r²SCAN+rVV10 predicts that a neutral Te vacancy in Ag3SnTe3 in R-3 (Te-rich) has a formation enthalpy of 1.79 eV.
DFT-r2SCAN gives a neutral Se vacancy (V_{Se}) in cubic ordered Cd0.25Zn0.75Se in P-43m (selenium-rich environment) a formation enthalpy of 3.39 eV.
DFT-r2SCAN gives a neutral Y vacancy (V_{Y}) in cubic Cu3IrY4 in Im-3m (yttrium-rich environment) a formation enthalpy of 2.29 eV.
DFT-r2SCAN predicts that a neutral Cu vacancy (V_{Cu}) in orthorhombic GaCd2CuS4 in Pmn2_1 (copper-rich environment) has a formation enthalpy of 0.85 eV.
r²SCAN+rVV10 predicts that a neutral Zn vacancy in CeAgZnAs2 in P3m1 (Zn-rich) has a formation enthalpy of 0.34 eV.
DFT-r2SCAN gives a neutral N vacancy (V_{N}) in trigonal In2Hf6N in P-3m1 (nitrogen-rich environment) a formation enthalpy of 3.90 eV.
DFT-r2SCAN predicts that a neutral Se vacancy (V_{Se}) in rhombohedral InZnAsSe in R3m (selenium-rich environment) has a formation enthalpy of 3.22 eV.
r²SCAN+U predicts that a neutral vanadium vacancy (Vac_{V}) in orthorhombic V4YGd3O16 in C222 (vanadium-rich environment) has a formation enthalpy of 12.59 eV.
DFT-r2SCAN gives a neutral Ga vacancy (V_{Ga}) in orthorhombic Ga2BaSe4 in Cccm (gallium-rich environment) a formation enthalpy of 4.35 eV.
DFT-r2SCAN gives a neutral Os vacancy (V_{Os}) in cubic OsPa in Pm-3m (osmium-rich environment) a formation enthalpy of 0.29 eV.
DFT-r2SCAN predicts that a neutral Cu vacancy (V_{Cu}) in chalcopyrite AlCuS2 in I-42d (copper-rich environment) has a formation enthalpy of 0.74 eV.
r²SCAN+rVV10 predicts that a neutral Se vacancy (V_{Se}) in monoclinic SnHgCu2Te2Se2 in C2 (selenium-rich environment) has a formation enthalpy of 1.72 eV.
DFT-r2SCAN gives a neutral O vacancy (V_{O}) in rhombohedral NbKO3 (oxygen-rich environment) a formation enthalpy of 5.46 eV.
DFT-r2SCAN gives a neutral Se vacancy (V_{Se}) in tetragonal AuCsSe2 in P4/mbm (selenium-rich environment) a formation enthalpy of 1.80 eV.
DFT-r2SCAN predicts that a neutral Mg vacancy (V_{Mg}) in rhombohedral MgBiO3 in R3 (magnesium-rich environment) has a formation enthalpy of 7.42 eV.
DFT-r2SCAN predicts that a neutral Y vacancy (V_{Y}) in hexagonal Pt3Y7 in P6_3mc (yttrium-rich environment) has a formation enthalpy of 1.99 eV.
r²SCAN+rVV10 predicts that a neutral N vacancy in antiperovskite Mg3AsN in Pm-3m (N-rich) has a formation enthalpy of 4.48 eV.
DFT-r2SCAN gives a neutral C vacancy (Vac_{C}) in orthorhombic VTi3C4 in Cmmm (carbon-rich environment) a formation enthalpy of -0.05 eV.
r²SCAN+rVV10 predicts that a neutral Sb vacancy in BiSbTe3 in R3m (Sb-rich) has a formation enthalpy of 1.14 eV.
DFT-r2SCAN predicts that a neutral O vacancy (V_{O}) in layered perovskite RuSr2O4 in I4/mmm (oxygen-rich environment) has a formation enthalpy of 3.72 eV.
DFT-r2SCAN gives a neutral Al vacancy in Al2VO5 in Cmcm (Al-rich) a formation enthalpy of 7.12 eV.
DFT-r2SCAN predicts that a neutral Cu vacancy (V_{Cu}) in tetragonal TiCu4Te4 in I-42m (copper-rich environment) has a formation enthalpy of 0.38 eV.
DFT-r2SCAN predicts that a neutral N vacancy (V_{N}) in monoclinic Zr4N5 in C2/m (nitrogen-rich environment) has a formation enthalpy of 3.64 eV.
DFT-r2SCAN predicts that a neutral Pt vacancy (V_{Pt}) in orthorhombic PtErSi in Pnma (platinum-rich environment) has a formation enthalpy of 3.43 eV.